Relaxed structures from a DFT study of Cl substituting for Si at the coincidence interface of C54 TiSi2(001) with N-terminated TiN(111)

They can include metastable forms and reference structures, such as a clean host or a free molecule. Learned potentials proposed many of the starting structures, and made any amorphous part.

A slab (ClN76Si79Ti97), relaxed in r2SCAN with the first 59 atoms held:
253
Lattice="11.873 4.1324 0 2.3153 12.3972 0 0 0 33.91" pbc="T T F"
Ti 6.746 12.921 12.448
Ti 1.578 0.713 12.522
Ti 6.043 2.951 12.542
Ti 7.681 5.336 12.515
Ti 4.798 5.538 12.549
Ti 12.162 7.48 12.549
Ti 9.275 7.725 12.517
Ti 6.421 7.929 12.505
Ti 3.5 8.15 12.505
Ti 7.993 10.312 12.549
Ti 5.175 10.5 12.481
Ti 3.167 3.127 12.57
Ti 10.599 5.1 12.567
Ti 1.856 5.755 12.616
Ti 10.864 10.109 12.579
Ti 2.295 10.737 12.608
Ti 12.488 12.507 12.615
Ti 9.603 12.75 12.583
Ti 11.27 15.127 12.567
N 4.554 2.164 13.589
N 1.678 2.338 13.645
N 10.671 6.753 13.614
N 7.794 7.007 13.595
N 2.052 7.411 13.627
N 6.182 4.607 13.705
N 6.521 9.55 13.667
N 10.901 11.841 13.749
N 5.36 12.186 13.702
N 9.073 4.479 13.825
N 9.327 9.389 13.814
N 3.772 9.729 13.78
N 8.017 12.063 13.768
N 2.46 12.357 13.805
N 9.78 14.42 13.758
N 12.162 9.112 13.855
N 12.675 14.261 13.866
N 3.288 4.793 14.218
N 4.884 7.175 14.187
Si 6.691 12.444 15.05
Si 4.202 8.616 15.145
Ti 4.228 11.303 15.128
Ti 9.151 11.1 15.164
Ti 4.386 2.995 15.349
Si 9.044 5.598 15.298
Si 4.327 5.831 15.348
Ti 6.818 7.095 15.321
Ti 11.35 15.359 15.311
Si 1.913 1.937 15.376
Si 6.701 4.378 15.406
Ti 11.506 7.205 15.37
Si 9.211 8.439 15.38
Si 6.61 9.917 15.395
Si 11.436 12.152 15.444
Si 13.279 13.705 15.445
Si 9.079 14.273 15.39
Si 11.72 4.642 15.452
Ti 1.909 7.104 15.523
Si 11.635 9.757 15.483
Si 2.072 4.324 15.581
N 0.057 0.026 6.52
N 4.558 2.206 6.512
N 1.672 2.425 6.52
N 9.057 4.371 6.523
N 6.173 4.591 6.523
N 3.288 4.813 6.53
N 10.67 6.77 6.522
N 7.788 6.982 6.512
N 4.901 7.196 6.518
N 2.019 7.417 6.543
N 12.283 9.168 6.538
N 9.409 9.379 6.518
N 6.522 9.592 6.504
N 3.632 9.807 6.517
N 11.026 11.77 6.539
N 8.146 11.99 6.509
N 5.254 12.208 6.5
N 12.634 14.158 6.536
N 9.763 14.379 6.526
Ti 3.053 1.477 7.331
Ti 12.047 5.822 7.35
Ti 9.166 6.039 7.343
Ti 6.284 6.261 7.342
Ti 7.902 8.651 7.332
Ti 5.017 8.867 7.333
Ti 9.516 11.044 7.348
Ti 6.636 11.263 7.318
Ti 3.754 11.476 7.332
Ti 8.251 13.659 7.337
Ti 7.55 3.651 7.351
Ti 4.667 3.87 7.351
Ti 1.787 4.086 7.361
Ti 3.4 6.478 7.363
Ti 10.783 8.431 7.354
Ti 2.137 9.083 7.37
Ti 12.395 10.827 7.383
Ti 11.133 13.433 7.368
Ti 12.748 15.825 7.356
N 1.559 0.751 8.874
N 6.064 2.924 8.876
N 3.172 3.152 8.881
N 10.56 5.099 8.886
N 7.686 5.312 8.88
N 4.787 5.532 8.894
N 1.904 5.752 8.906
N 12.167 7.501 8.886
N 9.288 7.712 8.881
N 6.401 7.917 8.867
N 3.519 8.138 8.886
N 10.9 10.107 8.911
N 8.028 10.321 8.868
N 5.136 10.54 8.858
N 2.256 10.748 8.89
N 12.513 12.495 8.912
N 9.646 12.714 8.892
N 6.759 12.938 8.865
N 11.266 15.103 8.901
Ti 4.561 2.233 10.02
Ti 1.671 2.425 10.042
Ti 9.067 4.372 10.036
Ti 10.676 6.762 10.038
Ti 7.778 6.968 10.023
Ti 4.897 7.191 10.023
Ti 9.405 9.376 10.031
Ti 6.518 9.588 10.017
Ti 3.638 9.8 10.036
Ti 8.146 11.988 10.008
Ti 5.249 12.2 9.986
Ti 9.763 14.391 10.037
Ti 6.175 4.595 10.07
Ti 3.294 4.816 10.069
Ti 2.022 7.402 10.096
Ti 12.288 9.165 10.065
Ti 11.026 11.773 10.091
Ti 2.378 12.409 10.06
Ti 12.65 14.152 10.068
N 6.644 11.252 11.228
N 3.058 1.486 11.259
N 7.57 3.651 11.299
N 4.665 3.881 11.309
N 1.794 4.09 11.321
N 12.067 5.813 11.291
N 9.186 6.042 11.294
N 6.273 6.253 11.291
N 3.397 6.466 11.327
N 10.784 8.451 11.299
N 7.893 8.651 11.267
N 5.026 8.847 11.256
N 2.135 9.081 11.328
N 9.499 11.059 11.323
N 3.772 11.46 11.295
N 11.13 13.45 11.332
N 8.259 13.67 11.264
N 12.772 15.82 11.328
N 12.388 10.828 11.354
Ti 3.096 9.145 17.384
Ti 7.899 9.152 17.427
Si 5.51 10.646 17.447
Si 3.062 11.847 17.445
Si 7.864 11.907 17.402
Ti 5.548 13.339 17.376
Ti 10.289 5.035 17.465
Ti 5.53 5.077 17.508
Si 3.233 6.421 17.544
Si 5.5 7.809 17.495
Si 10.286 10.532 17.52
Ti 10.245 13.296 17.453
Si 12.648 14.765 17.523
Si 5.582 2.341 17.592
Si 0.864 2.359 17.59
Si 7.853 3.64 17.561
Si 3.191 3.654 17.584
Si 7.987 6.451 17.561
Si 10.254 7.74 17.565
Ti 12.711 9.174 17.663
Si 12.588 11.848 17.697
Si 7.967 10.57 19.539
Si 5.466 11.929 19.538
Ti 0.775 0.875 19.593
Si 3.158 7.779 19.637
Si 7.877 7.784 19.635
Ti 5.537 9.216 19.608
Si 3.188 10.546 19.598
Si 10.255 11.898 19.649
Ti 7.868 13.279 19.646
Si 3.196 2.293 19.689
Si 0.809 3.581 19.746
Si 5.462 3.64 19.718
Si 10.199 3.668 19.661
Ti 3.181 5.045 19.67
Ti 7.881 5.052 19.713
Si 10.319 6.429 19.653
Si 5.537 6.514 19.676
Ti 10.32 9.166 19.656
Ti 12.626 13.344 19.681
Si 10.257 14.708 19.683
Si 12.743 10.586 19.781
Ti 6.756 11.223 21.648
Si 4.331 12.61 21.627
Si 11.417 5.558 21.719
Si 2.123 8.637 21.685
Si 11.552 8.61 21.744
Si 9.092 9.886 21.741
Si 9.099 4.388 21.843
Si 6.607 5.801 21.82
Ti 9.092 7.112 21.8
Si 6.787 8.575 21.772
Si 4.343 9.893 21.788
Si 9.121 12.639 21.8
Si 6.542 13.772 21.775
Ti 13.826 15.363 21.759
Ti 6.693 2.993 21.899
Si 4.358 4.546 21.885
Si 2.009 5.434 21.85
Ti 11.489 11.269 21.891
Si 11.416 14.023 21.851
Ti 1.954 2.861 22.02
Ti 4.305 7.157 21.954
Si 1.797 7.128 23.513
Si 4.385 2.843 23.56
Si 11.136 7.053 23.576
Ti 4.509 11.542 23.825
Si 11.45 4.167 23.949
Si 6.801 4.633 23.872
Si 9.113 8.656 23.889
Si 11.649 9.801 23.947
Si 2.044 9.92 23.934
Si 6.949 9.921 23.879
Si 8.961 5.721 23.986
Ti 6.783 7.253 23.971
Si 4.768 8.907 24
Ti 9.297 11.211 23.964
Si 11.549 12.789 24.041
Si 9.147 13.776 23.966
Ti 11.369 15.418 24.04
Si 6.942 12.292 24.099
Ti 2.714 4.719 24.261
Si 1.107 2.672 25.074
Si 4.983 5.55 25.396
Ti 3.225 7.569 25.488
Ti 5.967 3.063 25.646
Si 3.722 10.073 25.759
Si 3.285 12.638 25.826
Si 8.558 7.584 25.876
Ti 10.968 8.428 25.855
Ti 10.414 5.254 26.006
Ti 7.448 5.449 26.135
Ti 10.323 13.349 26.177
Ti 13.115 14.614 26.238
Si 10.688 10.847 26.284
Si 12.658 12.114 26.373
Si 8.704 3.399 26.669
Cl 8.252 13.842 27.407
Si 9.744 7.039 27.689

A slab (N76Si80Ti97), relaxed in r2SCAN with the first 59 atoms held:
253
Lattice="11.873 4.1324 0 2.3153 12.3972 0 0 0 33.91" pbc="T T F"
Ti 6.746 12.921 12.448
Ti 1.578 0.713 12.522
Ti 6.043 2.951 12.542
Ti 7.681 5.336 12.515
Ti 4.798 5.538 12.549
Ti 12.162 7.48 12.549
Ti 9.275 7.725 12.517
Ti 6.421 7.929 12.505
Ti 3.5 8.15 12.505
Ti 7.993 10.312 12.549
Ti 5.175 10.5 12.481
Ti 3.167 3.127 12.57
Ti 10.599 5.1 12.567
Ti 1.856 5.755 12.616
Ti 10.864 10.109 12.579
Ti 2.295 10.737 12.608
Ti 12.488 12.507 12.615
Ti 9.603 12.75 12.583
Ti 11.27 15.127 12.567
N 4.554 2.164 13.589
N 1.678 2.338 13.645
N 10.671 6.753 13.614
N 7.794 7.007 13.595
N 2.052 7.411 13.627
N 6.182 4.607 13.705
N 6.521 9.55 13.667
N 10.901 11.841 13.749
N 5.36 12.186 13.702
N 9.073 4.479 13.825
N 9.327 9.389 13.814
N 3.772 9.729 13.78
N 8.017 12.063 13.768
N 2.46 12.357 13.805
N 9.78 14.42 13.758
N 12.162 9.112 13.855
N 12.675 14.261 13.866
N 3.288 4.793 14.218
N 4.884 7.175 14.187
Si 6.691 12.444 15.05
Si 4.202 8.616 15.145
Ti 4.228 11.303 15.128
Ti 9.151 11.1 15.164
Ti 4.386 2.995 15.349
Si 9.044 5.598 15.298
Si 4.327 5.831 15.348
Ti 6.818 7.095 15.321
Ti 11.35 15.359 15.311
Si 1.913 1.937 15.376
Si 6.701 4.378 15.406
Ti 11.506 7.205 15.37
Si 9.211 8.439 15.38
Si 6.61 9.917 15.395
Si 11.436 12.152 15.444
Si 13.279 13.705 15.445
Si 9.079 14.273 15.39
Si 11.72 4.642 15.452
Ti 1.909 7.104 15.523
Si 11.635 9.757 15.483
Si 2.072 4.324 15.581
N 0.057 0.026 6.52
N 4.558 2.206 6.512
N 1.672 2.425 6.52
N 9.057 4.371 6.523
N 6.173 4.591 6.523
N 3.288 4.813 6.53
N 10.67 6.77 6.522
N 7.788 6.982 6.512
N 4.9 7.196 6.518
N 2.02 7.417 6.543
N 12.283 9.168 6.538
N 9.409 9.379 6.518
N 6.522 9.592 6.504
N 3.632 9.807 6.517
N 11.026 11.77 6.539
N 8.145 11.99 6.509
N 5.254 12.208 6.5
N 12.634 14.158 6.536
N 9.763 14.379 6.526
Ti 3.053 1.477 7.331
Ti 12.047 5.822 7.35
Ti 9.166 6.039 7.343
Ti 6.284 6.261 7.342
Ti 7.902 8.651 7.332
Ti 5.017 8.867 7.333
Ti 9.516 11.044 7.348
Ti 6.636 11.263 7.318
Ti 3.754 11.476 7.332
Ti 8.251 13.659 7.337
Ti 7.55 3.651 7.351
Ti 4.667 3.869 7.351
Ti 1.787 4.086 7.361
Ti 3.4 6.478 7.363
Ti 10.783 8.431 7.354
Ti 2.137 9.083 7.37
Ti 12.395 10.827 7.383
Ti 11.133 13.433 7.368
Ti 12.748 15.825 7.356
N 1.56 0.751 8.874
N 6.064 2.924 8.875
N 3.172 3.152 8.881
N 10.56 5.099 8.886
N 7.686 5.312 8.88
N 4.787 5.532 8.894
N 1.904 5.752 8.906
N 12.167 7.501 8.886
N 9.288 7.712 8.881
N 6.401 7.917 8.867
N 3.519 8.138 8.886
N 10.9 10.107 8.911
N 8.028 10.321 8.868
N 5.136 10.54 8.858
N 2.256 10.748 8.89
N 12.513 12.495 8.912
N 9.646 12.714 8.892
N 6.759 12.938 8.865
N 11.266 15.103 8.901
Ti 4.561 2.233 10.02
Ti 1.671 2.425 10.042
Ti 9.067 4.372 10.035
Ti 10.676 6.762 10.038
Ti 7.778 6.968 10.024
Ti 4.897 7.191 10.023
Ti 9.405 9.376 10.031
Ti 6.518 9.588 10.017
Ti 3.638 9.8 10.035
Ti 8.146 11.988 10.008
Ti 5.249 12.2 9.986
Ti 9.763 14.391 10.037
Ti 6.174 4.595 10.07
Ti 3.294 4.816 10.069
Ti 2.022 7.402 10.096
Ti 12.288 9.165 10.065
Ti 11.026 11.773 10.091
Ti 2.378 12.409 10.06
Ti 12.65 14.153 10.068
N 6.644 11.252 11.228
N 3.058 1.486 11.259
N 7.57 3.651 11.299
N 4.665 3.881 11.309
N 1.794 4.09 11.321
N 12.067 5.813 11.29
N 9.186 6.041 11.294
N 6.273 6.253 11.291
N 3.397 6.466 11.327
N 10.784 8.451 11.299
N 7.893 8.651 11.267
N 5.026 8.847 11.256
N 2.135 9.081 11.328
N 9.498 11.059 11.323
N 3.772 11.46 11.295
N 11.13 13.45 11.332
N 8.259 13.67 11.264
N 12.772 15.82 11.328
N 12.388 10.828 11.353
Ti 3.098 9.146 17.386
Ti 7.9 9.154 17.433
Si 3.063 11.849 17.447
Si 7.863 11.903 17.404
Ti 5.545 13.335 17.379
Ti 10.29 5.035 17.47
Ti 5.532 5.079 17.507
Si 3.236 6.427 17.538
Si 5.503 7.809 17.498
Si 10.288 10.533 17.52
Si 5.515 10.649 17.455
Ti 10.246 13.299 17.454
Si 12.65 14.768 17.525
Si 5.583 2.341 17.588
Si 0.86 2.354 17.594
Si 7.854 3.644 17.567
Si 3.195 3.656 17.575
Si 7.988 6.449 17.566
Si 10.253 7.739 17.57
Ti 12.711 9.174 17.654
Si 12.586 11.851 17.691
Ti 0.783 0.869 19.602
Ti 3.18 5.049 19.649
Si 3.155 7.782 19.64
Si 7.885 7.785 19.642
Ti 5.541 9.216 19.609
Si 3.175 10.553 19.603
Si 7.966 10.579 19.553
Si 5.455 11.925 19.558
Si 10.248 11.905 19.648
Ti 7.873 13.281 19.64
Si 3.186 2.302 19.664
Si 0.801 3.586 19.736
Si 5.472 3.641 19.712
Si 10.213 3.665 19.675
Ti 7.895 5.05 19.727
Si 10.328 6.426 19.667
Si 5.548 6.511 19.678
Ti 10.317 9.172 19.659
Ti 12.624 13.343 19.677
Si 10.262 14.709 19.695
Si 12.751 10.587 19.76
Si 11.427 5.547 21.728
Si 2.107 8.628 21.686
Si 11.562 8.623 21.748
Ti 6.752 11.24 21.68
Si 4.307 12.6 21.689
Si 6.508 13.764 21.712
Si 4.367 4.569 21.838
Si 2.004 5.462 21.825
Si 6.617 5.78 21.835
Ti 9.093 7.116 21.809
Si 6.805 8.583 21.769
Si 4.327 9.899 21.764
Si 9.098 9.895 21.763
Si 9.117 12.645 21.811
Ti 13.83 15.332 21.81
Ti 6.682 2.983 21.912
Si 9.11 4.375 21.882
Ti 11.496 11.268 21.857
Si 11.435 14.052 21.85
Ti 1.938 2.895 21.985
Ti 4.307 7.152 21.954
Si 4.232 2.844 23.448
Si 1.813 7.152 23.538
Si 11.138 7.081 23.571
Si 6.846 4.596 23.896
Si 9.108 8.671 23.923
Si 4.864 8.859 23.875
Si 11.641 9.861 23.948
Si 6.989 9.965 23.916
Ti 4.533 11.481 23.91
Si 11.458 12.727 23.918
Si 11.547 4.139 24.002
Si 8.991 5.725 24.002
Ti 6.822 7.232 23.971
Si 2.289 9.885 24.041
Ti 9.301 11.217 24
Si 9.193 13.779 23.996
Si 6.952 12.4 24.108
Ti 11.427 15.447 24.106
Ti 2.793 4.813 24.221
Si 1.109 2.913 25.094
Ti 5.694 3.03 25.449
Si 5.1 5.54 25.363
Ti 3.397 7.567 25.407
Si 1.201 0.564 25.705
Ti 10.642 5.52 25.913
Si 8.534 7.552 25.891
Ti 10.898 8.578 25.889
Si 4.244 9.884 25.86
Si 12.925 12.415 26.03
Ti 10.695 13.587 26.114
Ti 7.598 5.277 26.226
Si 10.878 11.056 26.231
Ti 13.804 14.943 26.302
Si 9.355 3.517 26.908
Si 7.186 3.052 27.444
Si 9.708 7.056 27.722

A slab (ClN76Si79Ti97), relaxed in r2SCAN with the first 59 atoms held:
253
Lattice="11.873 4.1324 0 2.3153 12.3972 0 0 0 33.91" pbc="T T F"
Ti 6.746 12.921 12.448
Ti 1.578 0.713 12.522
Ti 6.043 2.951 12.542
Ti 7.681 5.336 12.515
Ti 4.798 5.538 12.549
Ti 12.162 7.48 12.549
Ti 9.275 7.725 12.517
Ti 6.421 7.929 12.505
Ti 3.5 8.15 12.505
Ti 7.993 10.312 12.549
Ti 5.175 10.5 12.481
Ti 3.167 3.127 12.57
Ti 10.599 5.1 12.567
Ti 1.856 5.755 12.616
Ti 10.864 10.109 12.579
Ti 2.295 10.737 12.608
Ti 12.488 12.507 12.615
Ti 9.603 12.75 12.583
Ti 11.27 15.127 12.567
N 4.554 2.164 13.589
N 1.678 2.338 13.645
N 10.671 6.753 13.614
N 7.794 7.007 13.595
N 2.052 7.411 13.627
N 6.182 4.607 13.705
N 6.521 9.55 13.667
N 10.901 11.841 13.749
N 5.36 12.186 13.702
N 9.073 4.479 13.825
N 9.327 9.389 13.814
N 3.772 9.729 13.78
N 8.017 12.063 13.768
N 2.46 12.357 13.805
N 9.78 14.42 13.758
N 12.162 9.112 13.855
N 12.675 14.261 13.866
N 3.288 4.793 14.218
N 4.884 7.175 14.187
Si 6.691 12.444 15.05
Si 4.202 8.616 15.145
Ti 4.228 11.303 15.128
Ti 9.151 11.1 15.164
Ti 4.386 2.995 15.349
Si 9.044 5.598 15.298
Si 4.327 5.831 15.348
Ti 6.818 7.095 15.321
Ti 11.35 15.359 15.311
Si 1.913 1.937 15.376
Si 6.701 4.378 15.406
Ti 11.506 7.205 15.37
Si 9.211 8.439 15.38
Si 6.61 9.917 15.395
Si 11.436 12.152 15.444
Si 13.279 13.705 15.445
Si 9.079 14.273 15.39
Si 11.72 4.642 15.452
Ti 1.909 7.104 15.523
Si 11.635 9.757 15.483
Si 2.072 4.324 15.581
N 0.057 0.026 6.519
N 4.558 2.206 6.512
N 1.672 2.425 6.519
N 9.057 4.37 6.523
N 6.173 4.591 6.523
N 3.288 4.813 6.53
N 10.67 6.77 6.522
N 7.788 6.981 6.512
N 4.9 7.196 6.518
N 2.019 7.417 6.542
N 12.283 9.168 6.538
N 9.408 9.379 6.518
N 6.522 9.592 6.503
N 3.632 9.807 6.517
N 11.026 11.769 6.539
N 8.145 11.99 6.509
N 5.254 12.208 6.5
N 12.634 14.158 6.536
N 9.763 14.379 6.526
Ti 3.053 1.477 7.331
Ti 12.047 5.822 7.349
Ti 9.166 6.039 7.343
Ti 6.284 6.261 7.342
Ti 7.902 8.651 7.332
Ti 5.017 8.867 7.333
Ti 9.516 11.044 7.348
Ti 6.636 11.263 7.318
Ti 3.754 11.476 7.332
Ti 8.251 13.658 7.337
Ti 7.55 3.651 7.351
Ti 4.666 3.87 7.351
Ti 1.787 4.086 7.361
Ti 3.4 6.478 7.363
Ti 10.783 8.431 7.354
Ti 2.137 9.083 7.37
Ti 12.395 10.827 7.383
Ti 11.133 13.433 7.368
Ti 12.748 15.825 7.355
N 1.559 0.751 8.874
N 6.064 2.924 8.876
N 3.172 3.152 8.881
N 10.56 5.099 8.886
N 7.687 5.311 8.879
N 4.786 5.532 8.894
N 1.904 5.752 8.906
N 12.167 7.501 8.886
N 9.288 7.712 8.881
N 6.401 7.917 8.867
N 3.519 8.138 8.885
N 10.9 10.106 8.91
N 8.028 10.32 8.867
N 5.136 10.54 8.858
N 2.256 10.748 8.889
N 12.513 12.495 8.912
N 9.646 12.714 8.892
N 6.759 12.938 8.865
N 11.266 15.103 8.9
Ti 4.561 2.233 10.019
Ti 1.671 2.424 10.042
Ti 9.066 4.372 10.035
Ti 10.676 6.762 10.037
Ti 7.778 6.968 10.023
Ti 4.897 7.191 10.023
Ti 9.405 9.376 10.03
Ti 6.517 9.589 10.017
Ti 3.638 9.8 10.036
Ti 8.146 11.987 10.008
Ti 5.25 12.2 9.985
Ti 9.764 14.391 10.037
Ti 6.174 4.596 10.07
Ti 3.294 4.815 10.069
Ti 2.022 7.401 10.095
Ti 12.289 9.164 10.065
Ti 11.026 11.773 10.091
Ti 2.378 12.409 10.06
Ti 12.651 14.152 10.068
N 6.644 11.252 11.228
N 3.058 1.486 11.259
N 7.57 3.651 11.299
N 4.665 3.881 11.309
N 1.793 4.089 11.32
N 12.067 5.813 11.29
N 9.186 6.041 11.294
N 6.273 6.252 11.291
N 3.397 6.466 11.327
N 10.784 8.451 11.299
N 7.893 8.651 11.267
N 5.026 8.847 11.255
N 2.135 9.08 11.327
N 9.499 11.059 11.322
N 3.772 11.46 11.294
N 11.13 13.45 11.332
N 8.259 13.67 11.264
N 12.772 15.82 11.328
N 12.388 10.828 11.353
Ti 3.097 9.15 17.376
Ti 7.898 9.161 17.437
Si 7.859 11.897 17.411
Ti 5.542 13.333 17.41
Ti 10.24 13.293 17.45
Ti 10.286 5.036 17.46
Ti 5.528 5.075 17.497
Si 3.231 6.422 17.536
Si 5.501 7.817 17.48
Si 10.283 10.527 17.518
Si 5.527 10.67 17.477
Si 3.074 11.877 17.458
Si 12.65 14.768 17.518
Si 0.865 2.335 17.613
Si 5.582 2.333 17.578
Si 3.187 3.641 17.586
Si 7.855 3.644 17.555
Si 7.991 6.455 17.553
Si 10.262 7.732 17.572
Ti 12.713 9.165 17.655
Si 12.575 11.841 17.69
Si 10.207 3.672 19.645
Ti 3.186 5.055 19.65
Si 5.548 6.512 19.642
Si 3.159 7.792 19.627
Si 7.885 7.79 19.626
Ti 5.528 9.204 19.608
Si 3.188 10.564 19.566
Si 7.919 10.58 19.588
Si 5.436 11.929 19.645
Si 10.238 11.899 19.639
Ti 7.862 13.286 19.635
Ti 0.834 0.865 19.669
Si 3.209 2.286 19.733
Si 0.837 3.582 19.748
Si 5.471 3.642 19.686
Ti 7.898 5.056 19.707
Si 10.359 6.41 19.663
Ti 10.315 9.17 19.651
Ti 12.623 13.338 19.672
Si 10.241 14.705 19.669
Si 12.763 10.575 19.764
Si 11.439 5.469 21.75
Si 2.072 8.572 21.698
Si 11.553 8.578 21.723
Si 9.081 9.836 21.747
Si 4.294 9.975 21.724
Ti 13.767 15.284 21.723
Si 4.376 4.601 21.811
Si 6.626 5.817 21.812
Ti 9.095 7.103 21.771
Si 6.762 8.564 21.77
Ti 6.722 11.246 21.776
Ti 11.471 11.212 21.832
Si 9.04 12.592 21.781
Si 6.587 13.806 21.771
Si 11.409 14.028 21.816
Ti 6.704 3.022 21.88
Si 9.107 4.39 21.857
Si 2.015 5.443 21.86
Ti 4.338 7.177 21.889
Ti 1.946 2.847 22.009
Si 4.301 12.506 21.988
Si 4.535 3.03 23.476
Si 11.19 7.025 23.519
Si 1.803 7.097 23.599
Si 4.835 9.027 23.799
Si 11.441 12.712 23.849
Si 6.85 4.694 23.883
Si 9.149 8.564 23.872
Si 2.368 9.822 23.932
Si 11.611 9.789 23.922
Si 7.053 9.88 23.918
Ti 9.261 11.197 23.929
Si 9.159 13.758 23.87
Si 9.034 5.733 23.973
Ti 6.795 7.279 24.005
Ti 11.296 15.414 24.028
Si 13.844 16.312 23.975
Ti 5.562 13.382 24.178
Ti 2.784 4.734 24.287
Si 1.215 2.64 25.037
Si 5.083 5.603 25.433
Ti 3.39 7.875 25.441
Ti 6.08 3.064 25.559
Si 3.539 12.684 25.689
Si 7.769 12.898 25.71
Ti 10.959 8.319 25.805
Ti 10.601 5.183 25.943
Si 12.753 12.302 25.903
Ti 7.68 5.572 26.14
Si 8.247 8.237 26.087
Ti 10.435 13.294 26.056
Ti 13.477 14.753 26.249
Si 10.937 10.752 26.319
Si 8.574 10.753 26.47
Si 8.748 3.301 26.636
Cl 3.537 9.417 27.319
Si 9.561 6.917 27.422
